V4O7 in P-1 by r2SCAN+U => maximum local magnetic moment 1.32 μB
CaCo2O6 in P-31m by r²SCAN => magnetic moment per atom 0.44 μB/atom
Mn2Pd5Ge in P4/mmm by PBE => mean atomic volume 15.1 Å3/atom
FeVO3 in P63/mmc by r²SCAN => mean atomic volume 10.4 Å3/atom
RbNb(AsO4)2 in C2/m by r²SCAN => mean atomic volume 16.8 Å3/atom
LiAg2FeF6 in Fm-3m by HSE06 => magnetic moment per atom 0.00 μB/atom
K4CuO4 in Cm by r²SCAN => computed smallest valence-to-conduction band separation at the same k-point 0.70 eV
In2SnTe2 in R-3m by r2SCAN+rVV10 => ΔE_f -0.28 eV atom⁻¹